[MACE-MPA-0 (machine-learned potential)] NiCo6Al (P4/mmm) (remark: without LO-TO splitting): highest phonon wavenumber at q = 0 (without LO–TO splitting) = 310 1/cm
[LDA] Ag2BiF8 (silver bismuth fluoride) (C2/m): mean atomic volume = 13.9 Å^3/atom
[r²SCAN] intermetallic Mo5Cr (C2/m): mean density of states in a window of roughly ±0.2 eV centred on EF = 0.580 states/eV per atom
[r²SCAN] LaSi2 (lanthanum silicide) (I41/amd), in the CmSi2 lattice: lowest zone-centre optic mode frequency (negative when imaginary) = 130.2 1/cm
[SevenNet-l3i5 (machine-learned potential)] Ga2Al3NAs4 (R3m) (remark: without LO-TO splitting): highest phonon wavenumber at q = 0 (without LO–TO splitting) = 591 1/cm
[r2SCAN+rVV10] Zr2NiGeSi (C2/m), +2.4% biaxial (001) strain at constant perpendicular cell length: mean density of states in a window of roughly ±0.2 eV centred on EF = 0.538 states/eV per atom
[HSE06] intermetallic Li9Zn2 (C2/m): mean density of states in a window of roughly ±0.4 eV centred on EF = 0.345 states/eV per atom
[r²SCAN] double perovskite Ba2ZnWO6: formation energy = -2.73 eV/atom
[HSE06] ZrTaNbSb (I4/mmm): mean density of states in a window of roughly ±0.2 eV centred on EF = 0.517 states/eV per atom
[PET-MAD-S 1.6 (machine-learned potential)] Mg2Hg2ZnSe5 (magnesium mercury zinc selenide) (I-4m2): polycrystalline shear modulus in the Voigt-Reuss-Hill approximation = 18.17 GPa, Young's modulus E in the Hill approximation = 48.55 GPa, single-crystal elastic constant C11 = 77.59 GPa, single-crystal elastic constant C12 = 26.95 GPa, single-crystal elastic constant C13 = 42.62 GPa, single-crystal elastic constant C33 = 64.05 GPa
[PET-OMat-S (machine-learned potential)] intermetallic Mo5Ag3 (Cmm2): formation energy = 0.27 eV/atom
[PET-MAD-S 1.6 (machine-learned potential)] HgPb3S3Se (Pmmm): mean atomic volume = 26.2 Å^3/atom
[HSE06] Mn3Fe2Ni2 (Imm2), at 5 GPa: calculated energy band gap = 0.00 eV
[rev-vdW-DF2] In4Al2N5As (P3m1): mean atomic volume = 15.8 Å^3/atom
[MACE-MPA-0 (machine-learned potential)] TaVO4 (Pmc21): mean atomic volume = 12.8 Å^3/atom
[r2SCAN+D3(BJ)] VS2 (vanadium sulfide) (R3m): formation energy = -1.07 eV/atom